DFT results

Calculations on Pt on Si's site next to interstitial O in diamond cubic Si (Fd-3m) (in its lowest form at each charge) with r²SCAN (remark: one charge would lose its carrier to a band) yield a donor level (0/+) above E_v of 0.00 eV, a d(E_T − E_V)/dp, +1/0 level of -7 meV/GPa and a pressure coefficient of the depth of the (+1/0) charge transition level below the conduction band edge of -11 meV/GPa.
Calculations on Be on Si's site next to Ti on Si's site in 4H-SiC (P63mc) (on the hexagonal site of Si and the quasi-cubic site of Si, net spin 2 μB at charge 0 and 1 μB at charge -1) with DD-r2SCAN (remark: the spin is unsure) yield an acceptor level (-/0) above E_v of 0.55 eV and an acceptor level (-/0) below E_c of 2.95 eV.